DFT results

| Formula | Case | Functional | Remark | Enthalpy at 298 K relative to the separated reactants [kJ/mol] |
|---|---|---|---|---|
| product complex of the gas-phase protonolysis RhF6 + (CH3)2NNH2 → Rh(CH3N(CH3)NH)F5 + HF | quartet state | r²SCAN-D4//ωB97X-D3(BJ) | not checked against measurements | -304.0 |
| reactant complex of the gas-phase oxidative addition Rh(EtCp)(CO) + H2S → RhH(EtCp)(SH)(CO) | singlet state | r²SCAN-D4//ωB97X-D3(BJ) | not checked against measurements | -139.4 |
| the reactant complex of the gas-phase protolysis GaF3 + HBr → GaBrF2 + HF | singlet | PBE0-D3(BJ)//ωB97X-D3(BJ) | not checked against measurements | -45.9 |
| the reactant complex of the gas-phase insertion SiCl(CH3)3 + SiHCl → CH3Si(CH3)2SiHCl2 | singlet | r²SCAN-D4//ωB97X-D3(BJ) | not checked against measurements | -39.2 |
| reactant complex for gas-phase abstraction from Nb(CH3)3Cl2 by CH3 to give Nb(CH3)3Cl and CH3Cl | in the doublet electronic state | ωB97M-V//ωB97X-D3(BJ) | not checked against measurements | -0.7 |
| prereaction complex for the ligand exchange MoOCl3(g) + Al(C2H5)3(g) → MoO(C2H5)Cl2(g) + Al(C2H5)2Cl(g) | in the doublet electronic state | ωB97M-V//ωB97X-D3(BJ) | not checked against measurements | -45.4 |
| the product complex of the gas-phase oxygen transfer WCp2 + N2O → WOCp2 + N2 | triplet | ωB97M-V//ωB97X-D3(BJ) | not checked against measurements; strong spin-orbit coupling is left out | -285.7 |
| reactant adduct in the vapor-phase protolysis step Sn(NH2)Cl3 + NH3 → Sn(NH2)2Cl2 + HCl | singlet state | PW6B95-D3(BJ)//ωB97X-D3(BJ) | not checked against measurements | -51.7 |
| reactant complex of the gas-phase ligand exchange Hf(N(CH3)2)3Cp + Zn(C2H5)2 → Hf(N(CH3)2)2(C2H5)Cp + Zn(N(CH3)2)(C2H5) | singlet state | PW6B95-D3(BJ)//ωB97X-D3(BJ) | not checked against measurements | -42.1 |
| reactant complex of the gas-phase ligand exchange Ir(Me-amd)(CO)2 + Al(CH3)3 → Ir(CH3)(CO)2 + Al(Me-amd)(CH3)2 | singlet; Me-amd: N,N'-dimethylacetamidinate | ωB97M-V//ωB97X-D3(BJ) | not checked against measurements | -93.1 |
| product-side complex on the gas-phase ligand-exchange pathway from Mo(C2H5)Cl3 + Zn(C2H5)2 to Mo(C2H5)2Cl2 + Zn(C2H5)Cl | triplet state | PW6B95-D3(BJ)//ωB97X-D3(BJ) | not checked against measurements | -121.8 |
| the product complex of the gas-phase ligand exchange TiF4 + Ga(CH3)3 → Ti(CH3)F3 + Ga(CH3)2F | singlet | PW6B95-D3(BJ)//ωB97X-D3(BJ) | not checked against measurements | -54.1 |
| reactant adduct in the vapor-phase protolysis step MoO2F2 + H2O2 → MoO2(OOH)F + HF | singlet state | ωB97M-V//ωB97X-D3(BJ) | not checked against measurements | -45.6 |
| an intermediate of the gas-phase ligand exchange WOF4 + BCl3 → WOClF3 + BCl2F | singlet, with both the old and the new bonds | r²SCAN-D4//ωB97X-D3(BJ) | not checked against measurements | 4.6 |
| reactant complex of the gas-phase abstraction MoH2(EtCp)2 + OH → MoH2(cyclo[C(CH2CH2)CHCHCHCH])(EtCp) + H2O | in the doublet electronic state | r²SCAN-D4//ωB97X-D3(BJ) | not checked against measurements | -156.8 |
| intermediate of the gas-phase ligand exchange Al(CH3)2Cl + Al(N(CH3)2)3 → Al(N(CH3)2)(CH3)Cl + Al(N(CH3)2)2(CH3) | singlet, with both the reactant and the product bonds | PW6B95-D3(BJ)//ωB97X-D3(BJ) | not checked against measurements | -148.8 |
| precursor complex for the gas-phase AlH(CH3)2 + GeH2 → AlH(GeH2CH3)(CH3) insertion | singlet state | PBE0-D3(BJ)//ωB97X-D3(BJ) | not checked against measurements | -180.1 |
| RhCl3···SiHCl3 precursor complex on the gas-phase oxidative-addition pathway to RhH(SiCl3)Cl3 | singlet state | r²SCAN-D4//ωB97X-D3(BJ) | not checked against measurements; a ground state's spin is unsure | -55.1 |
| reactant adduct in the vapor-phase protolysis step WOCl3F + HF → WOCl2F2 + HCl | singlet state | r²SCAN-D4//ωB97X-D3(BJ) | not checked against measurements | -32.9 |
| reactant complex of the gas-phase ligand exchange Ti(N(CH3)2)2Cl2 + BH3 → TiH(N(CH3)2)Cl2 + BH2N(CH3)2 | singlet state | PBE0-D3(BJ)//ωB97X-D3(BJ) | not checked against measurements | -72.2 |
| reactant complex of the gas-phase ligand exchange Co(EtCp)2 + AlH3 → CoH(EtCp) + AlH2(EtCp) | in the doublet electronic state | ωB97M-V//ωB97X-D3(BJ) | not checked against measurements | -24.9 |
| the reactant complex of the gas-phase abstraction Rh(EtCp)(cod) + CH3 → Rh(cyclo[C(CHCH3)CHCHCHCH])(cod) + CH4 | doublet; cod: 1,5-cyclooctadiene | PW6B95-D3(BJ)//ωB97X-D3(BJ) | not checked against measurements | -3.8 |
| intermediate of the gas-phase oxidative addition Ir(EtCp)(CO) + SiH2Cl2 → IrH(SiHCl2)(EtCp)(CO) | on the triplet surface, with both reactant-side and product-side bonds | r²SCAN-D4//ωB97X-D3(BJ) | not checked against measurements; strong spin-orbit coupling is left out | -34.2 |
| reactant complex of the gas-phase protolysis TaH2Cp2(OH) + H2O → TaHCp2(OH)2 + H2 | singlet state | ωB97M-V//ωB97X-D3(BJ) | not checked against measurements | -44.0 |